Calculated properties

Task: estimate the DFT (LDA) result for the (10-10) surface of AlSbO3 in R3m.
Answer: γ_surf 1.2 J m-2